First-principles data

DFT-r2SCAN predicts that the (310) surface of Ca4Ti5N9 (C2/m) has a work function φ of 2.2 eV.
DFT-r2SCAN gives a Ta<sub>2</sub>Nb<sub>4</sub>PtAl(112) slab (Pmmm, no. 47) a work function φ of 4.0 eV.